First-principles data

DFT (PBEsol) predicts that a (1 0 0)-oriented orthorhombic Ca₂Cl₅Rb surface (space group Immm, #71) (slab thickness = 8.4 Å) has a specific surface energy of 0.2 J/m².